DFT results

HCHO adsorbed on Ir(111) precovered with 2.5 Me-amd per nm², 1.61 nm² cell, Me-amd: N,N'-dimethylacetamidinate | rev-vdW-DF2 | q_Bader(ads): -0.56 e | adsorption-induced work function change: 0.02 eV | highest-frequency harmonic mode of the adsorbate: 2917 cm-1